Calculated properties

tin monoxide (SnO) (Pmn21), In_Sn center by r2SCAN+rVV10 with HSE06 band edges (remark: further charges may be stable) → unpaired electrons (charge 0) 1, unpaired electrons (charge -1) 0.00
LaYZn2As2O2 (P4mm), Mg_Y center by r2SCAN with HSE06 band edges → transition level above valence band (0/-1) 0.01 eV, transition level below conduction band (0/-1) 1.56 eV
SCBO (SrCu2(BO3)2) (I-42m) by r2SCAN → energy above hull 35 meV/atom, cohesive energy 5.65 eV/atom, density 4.08 g/cm³; vs lab value: density = 4.1 g/cm³ (tetragonal)
MgCd2ZnTe4 (I-4), V_Mg center by r2SCAN+rVV10 with HSE06 band edges (remark: further charges may be stable) → unpaired electrons (charge 0) 0.00, unpaired electrons (charge -1) 1, unpaired electrons (charge -2) 0.00